Computed values

When Ta₃VCo₂ (space group Fmm2, no. 42) is calculated with PBEsol, the V/N is 14.4 A^3/atom.
We ran r2SCAN on Mn₂CoAl (space group F4̄3m, no. 216) (+1.5% isotropic strain within the (110) plane) and found that its V/N is 13.1 A^3/atom.
When Co₄CuSe₈ (space group F4̄3m, no. 216) (+0.5% isotropic strain within the (111) plane) is calculated with GAM, the V/N is 20.4 A^3/atom.
We ran rev-vdW-DF2 on Hf2SnS4Se2 (space group P3m1) and found that its V/N is 23.4 A^3/atom.